Computed values

Q: What does HSE06 on r²SCAN geometries give for an H atom (neighbours Ga at 1.58 Å (which has 3 O), In at 2.28 Å (5 O); nearest O at 2.66 and 2.66 Å) at an O vacancy holding two H (charge 0; as two H on metals; the missing O was bonded to 1 In and 2 Ga; nearest metals Ga at 1.6 Å, In at 2.2 Å, Ga at 2.5 Å, Zn at 2.9 Å and Ga at 3.6 Å) in low-density amorphous InGaZnO4 (5.53 g/cm³) (remark: such values missed their lab check, which had only other elements; a learned potential made the glass)?
A: The quadrupole coupling C_Q of ²H is 0.071 MHz and the field-gradient asymmetry η is 0.17.